Simulation summary

Within ωB97M-V/SMD//B3LYP-D4 with no outer waters, [Pt(NO₃)₂(H₂O)₂] in aqueous solution (square planar, singlet, ligand bound by 2 O; ligand, in any protonation state: nitrate) is found to have a Wiberg bond order of the Pt–O bond to the ligand of 0.39 and a Wiberg bond index (WBI) of the Pt–water bond of 0.37.